Calculated properties

crystal	symmetry	method	remark	highest phonon wavenumber at q = 0 (without LO–TO splitting) [cm-1]
orthorhombic O9Pb3TiZr2	No. 38	SevenNet-l3i5+D3(BJ) (machine-learned potential)	without LO-TO splitting	758